Simulation summary

Within r²SCAN, a (201)-oriented surface of titanium nitride Ti4N [Cmmm, orthorhombic] (top layer Ti, then Ti2N) is found to have an outward displacement of the outermost Ti atoms relative to the slab centre of -0.17 Å.
A (112)-oriented surface of Ba2Nd2Cu2Ti2O11 [P4/mmm, tetragonal] (top layer Cu, then O (out of TiO2), half a layer of Ba2O2, 2 O, TiO (out of TiO2) and Nd2O) was studied in r²SCAN, where its surface energy equals 1.19 J/m^2.
the calcium platinum oxide Ca2Pt3O8 [R-3m, rhombohedral] was studied in r²SCAN, where its cohesive energy including spin-orbit coupling equals 4.82 eV/atom.
F incorporated on the O sublattice in W2O3(PO4)2 [Pnma, orthorhombic] (growth environment most conducive to this defect, lattice site 4c (0.49, 0.25, 0.11)) was studied in r2SCAN with HSE06 band edges (remark: further charges may be stable), where its defect formation energy E^f for a mid-gap Fermi level equals -1.13 eV.
A (11-20)-oriented surface of BaHfSi3O9 [P-6c2, hexagonal] (top layer half a layer of Si2O4, then O, from the bulk band edges) was studied in r²SCAN, where its IP equals 7.86 eV.
A random alloy of Mo0.25Ir0.75O2 [P42/mnm] was studied in r2SCAN+U, where its mixing enthalpy ΔH_mix equals 11.4 meV atom⁻¹, its alloy interaction parameter equals 0.182 eV per shared site, its net spin moment ms equals 0.09 μB/atom, its mass density equals 10.22 g cm⁻³ and its (V − V_Vegard)/V_Vegard equals 0.0 %.
Within r2SCAN+rVV10, a (101)-oriented surface of Sr5As2OS [P4/mmm, tetragonal] (top layer half a layer of Sr2O, then Sr, from the bulk band edges) is found to have a conduction band minimum below the vacuum level of 1.08 eV.
Within r2SCAN+rVV10 with HSE06 band edges, P incorporated on the S sublattice in zirconium sulfide ZrS2 [P6_3mc, hexagonal] (on the 2b lattice site, (x, y, z) = (1/3, 2/3, 0.38)) is found to have a ZPL of the conduction-band-to-defect transition (initial charge state 0) of 1.17 eV, a relaxation energy for electron capture in charge state 0 of 0.48 eV, an avg. phonon energy (e⁻ capture at q = 0) of 30 meV, a Huang–Rhys factor S (lower bound, electron capture, q = 0) of 16.3, a configuration-coordinate crossing-point barrier for electron capture by the 0 charge state of 0.24 eV and a free-to-bound emission peak (radiative electron capture, initial q = 0) of 0.68 eV.
Al incorporated on the Sn sublattice in magnesium gallium tin arsenide MgGa2SnAs4 [I-42m, tetragonal] (under the most favorable growth conditions for the defect) was studied in r2SCAN+rVV10 with HSE06 band edges, where its defect formation energy ΔHD,q (q = +1, EF = EV) equals 1.36 eV, its defect formation energy ΔHD,q (q = 0, EF = EV) equals 0.96 eV and its defect formation energy ΔHD,q (q = -1, EF = EV) equals 0.99 eV.
The Ca_Si + Si_Ca antisite pair in triclinic CaSi2O5 (charge: 0) was studied in r²SCAN, where its antisite pair formation energy (nearby sites) equals 5.31 eV.
A (100)-oriented surface of Mn-Co-Ga compound Mn3Co3Ga2 [Pmmm, orthorhombic] (top layer Mn2Co2, then MnCoGa2) was studied in r²SCAN, where its workfunction equals 4.29 eV.
N incorporated on the O sublattice in alpha-cristobalite GeO2 [P4_12_12, tetragonal] was studied in r2SCAN with HSE06 band edges, where its E_ZPL (hole capture, initial charge -1) equals 3.47 eV, its relaxation energy for hole capture in charge state -1 equals 1.07 eV, its mean phonon energy Eph for capture of a hole by the -1 charge state equals 71 meV, its lower bound on the electron–phonon coupling strength (Huang–Rhys S) for hole capture at defect charge -1 equals 15.1, its classical barrier ΔEb for non-radiative hole capture in the -1 charge state equals 1.35 eV and its emission maximum assuming radiative hole capture by a center of charge -1 equals 2.41 eV.